the reaction Al(CH3CH(CH2)CH3)3* → Al(CH3CH(CH2)CH3)2* + CH3CH(CH2)CH3* on Al/Ni-terminated NiAl(110) precovered with 21.9 Ni per nm² (1.64 nm² cell) was studied in rev-vdW-DF2 (remark: this method missed its lab check on clean surfaces' barriers; the program warned about an electronic state; no saddle, as the path falls straight to the products; a reactant or product has no intact minimum), where its maximum energy along the proposed reaction path, relative to the gas-phase reactant equals -2.77 eV.

Within rev-vdW-DF2, the reaction N2H4* → 2 NH2* on Ir(111) precovered with 13.6 F per nm² (1.03 nm² cell) (remark: this method missed its lab check on clean surfaces' barriers; any barrier to entering the layer is left out; no saddle, and the path may rise further) is found to have a maximum energy along the proposed reaction path, relative to the gas-phase reactant of -3.69 eV.

the loss of one Cl atom from adsorbed ZnCl2 to the W(110) surface, leaving ZnCl* and Cl* was studied in rev-vdW-DF2 (remark: this method missed its lab check; no saddle was found on the path; a reactant or product has no intact minimum), where its maximum energy along the proposed reaction path, relative to the gas-phase reactant equals -2.21 eV.

Within optB88-vdW//rev-vdW-DF2, Zn(C2H5)2(a) → Zn(C2H5)(a) + C2H5(a) on the copper (111) surface (remark: the same calculation in rev-vdW-DF2 missed its lab check; it probably has a faster way to split; no saddle, as the path falls straight to the products; a reactant or product has no intact minimum) is found to have a maximum energy along the proposed reaction path, relative to the gas-phase reactant of -0.88 eV.

Within rev-vdW-DF2, the reaction I2* → 2 I* on Co(0001) (remark: this method missed its lab check; no saddle, as the path falls straight to the products; a reactant or product has no intact minimum) is found to have a maximum energy along the proposed reaction path, relative to the gas-phase reactant of -1.46 eV.

the reaction O3* → O2* + O* on Ru(0001) precovered with 1.3 PhEt per nm² (1.59 nm² cell, PhEt: ethylbenzene) was studied in rev-vdW-DF2 (remark: this method missed its lab check on clean surfaces' barriers; no saddle, as the path falls straight to the products; a reactant or product has no intact minimum), where its maximum energy along the proposed reaction path, relative to the gas-phase reactant equals -3.52 eV.

Within r²SCAN+rVV10//rev-vdW-DF2, the reaction Al(CH3)3* → Al(CH3)2* + CH3* on Al/Ir-terminated IrAl(110) (remark: the same calculation in rev-vdW-DF2 missed its lab check; the path may not begin at the reactant's pose; no saddle was found on the path) is found to have a maximum energy along the proposed reaction path, relative to the gas-phase reactant of -2.07 eV.

RhH(PF3)4(a) → RhH(PF3)3(a) + PF3(a) on the rhodium (111) surface was studied in r²SCAN+rVV10//rev-vdW-DF2 (remark: the same calculation in rev-vdW-DF2 missed its lab check; no saddle was found on the path; the slab's lower magnetic state isn't used), where its maximum energy along the proposed reaction path, relative to the gas-phase reactant equals -2.22 eV.

the loss of one Br atom from adsorbed Al(CH3)Br2 to the Mo(110) surface, leaving Al(CH3)Br* and Br* was studied in optB88-vdW//rev-vdW-DF2 (remark: the same calculation in rev-vdW-DF2 missed its lab check; no saddle, as the path falls straight to the products; a reactant or product has no intact minimum; further bonds break past the saddle), where its maximum energy along the proposed reaction path, relative to the gas-phase reactant equals -2.75 eV.

Within r²SCAN+rVV10//rev-vdW-DF2, the reaction O2* → 2 O* on Si-terminated TaSi2(10-12) (remark: the same calculation in rev-vdW-DF2 missed its lab check; it probably has a faster way to split; no saddle, as the path falls straight to the products; a reactant or product has no intact minimum) is found to have a maximum energy along the proposed reaction path, relative to the gas-phase reactant of -2.70 eV.

the reaction Si3H8* → SiH3SiHSiH3* + H* on Co/Si-terminated CoSi(100) was studied in rev-vdW-DF2 (remark: this method missed its lab check; it probably has a faster way to split; no saddle was found on the path), where its maximum energy along the proposed reaction path, relative to the gas-phase reactant equals -3.18 eV.

Within r²SCAN+rVV10//rev-vdW-DF2, the reaction HCl* → Cl* + H* on N-terminated ε-TaN(10-11) (remark: the same calculation in rev-vdW-DF2 missed its lab check; no saddle, as the path falls straight to the products; a reactant or product has no intact minimum) is found to have a maximum energy along the proposed reaction path, relative to the gas-phase reactant of -1.05 eV.